DFT results

half-Heusler SnPtZr (-3% uniaxial strain along [001]) was studied in BEEF-vdW, where its calculated smallest direct gap equals 1.417 eV.

Within HSE, monoclinic ZnCu2GeTe3S in No. 8 (+1.2% uniaxial strain along [010]) is found to have a calculated smallest direct gap of 0.632 eV.

Within mBJ, LiLaTiO4 in P4/nmm is found to have a calculated smallest direct gap of 3.371 eV.

Within HSE, trigonal Al3Ba3Ge2SbO14 in No. 150 is found to have a calculated smallest direct gap of 5.524 eV.

Experimentally, unstrained Ga2S3 (Cc) has a band gap of 3.2 eV. Within GW (G0W0@r2SCAN), Ga2S3 in Imm2 (+1% biaxial strain in the (001) plane, other dimensions held) is found to have a calculated smallest direct gap of 3.155 eV.

Within r2SCAN+D3(BJ), orthorhombic PdBa2O4 in No. 65 is found to have a calculated smallest direct gap of 0.553 eV.

In the lab, unstrained SiC (cubic, F-43m) shows a smallest direct gap of 6.0 eV (300 K). Within PBEsol+D3, zinc-blende SiC (+1% biaxial strain in the (110) plane) is found to have a calculated smallest direct gap of 4.301 eV.

Within optB88-vdW, trigonal GaSnAgF6 in No. 149 is found to have a calculated smallest direct gap of 2.719 eV.

Within MN15, monoclinic TiZnAg2S3Te in No. 8 is found to have a calculated smallest direct gap of 3.187 eV.

Within ωB97X, hexagonal BeNaSb in No. 187 is found to have a calculated smallest direct gap of 5.901 eV.

Within GW (G0W0@r2SCAN), CsYIn2I4Br2 in P1 (+2% uniaxial strain along [001]) is found to have a calculated smallest direct gap of 4.013 eV.

hexagonal IrKO2 in No. 194 was studied in HSE, where its calculated smallest direct gap equals 3.624 eV.

Within r²SCAN, InAl3P2Sb2 in Cm (+0.75% shear strain between [010] and [001]) is found to have a calculated smallest direct gap of 1.064 eV.

Within HSE, SnSiO4 in I-4 (at 2.5 GPa) is found to have a calculated smallest direct gap of 5.618 eV.

orthorhombic Al3InPAs3 in No. 25 (at 8 GPa) was studied in r2SCAN+D3(BJ)-ATM, where its calculated smallest direct gap equals 1.542 eV.

In the lab, unstrained SnZnP2 (I-42d) shows a band gap of 1.66 eV. Within HSE, tetragonal SnZnP2 in No. 115 (+2% biaxial strain in the (001) plane, other dimensions held) is found to have a calculated smallest direct gap of 1.207 eV.